Fe2Pt (Fd-3m), Co substituting for Pt, 1 in 8 / r2SCAN / near-Fermi-level density of states (DOS, window half-width ≈ 0.4 eV) 0.526 states/eV per atom / spin polarisation in the vicinity of the Fermi level -51.39 % / total spin moment per cell 48.82 μ_B / largest atomic spin magnetic moment 2.842 μ_B
MoNbS2Se2 (No. 44), neutral Nb vacancy defect (v_{Nb}) (next to 4 S and 2 Se), 24-atom supercell / HSEsol / near-Fermi-level density of states (DOS, window half-width ≈ 0.4 eV) 0.193 states/eV per atom